First-principles data

Compound & Symmetry & Functional & Result \\
\hline
orthorhombic AgVO$_{5}$Se & Pbcm, no. 57 & r2SCAN shifted to the HSE06 gap & static index of refraction (electronic only) 2.23; high-frequency dielectric constant ε$_{∞}$ 4.97; index of refraction n for 589 nm light 2.47; optical birefringence (λ → ∞) 0.255; Δn at 589 nm 0.584; energy at which direct absorption first reaches 1 per micrometre 1.88 eV \\
HfI4 & C2/c & r2SCAN+rVV10 & 5d orbital population per Hf atom (occupied states) 2.7; 5p orbital population per I atom (occupied states) 5.2; VBM-referenced center of mass of the occupied I 5p partial DOS -1.69 eV \\
tetragonal PdOsLu$_{2}$ & P4/mmm, no. 123 & DFT (r2SCAN) & bare conduction-electron plasma energy E$_{p}$ 4.09 eV; minimum unscreened plasma energy over polarizations 3.40 eV; first (lowest) plasmon energy 11.61 eV; solar-weighted absorptance of an optically thick sample 42 %; visible light transmittance of a 10 nm film 25 %; width of the hyperbolic region 0.00 eV \\
hexagonal InPt$_{2}$Mg$_{4}$Ge & P$\bar{6}$m2, no. 187 & DFT (r2SCAN) & 4s orbital population per Ge atom (occupied states) 1.7; Ge 4s-band center vs. E$_{F}$ (occupied states) -8.92 eV; 4p orbital population per Ge atom (occupied states) 3.5; Ge 4p-band center vs. E$_{F}$ (occupied states) -3.45 eV \\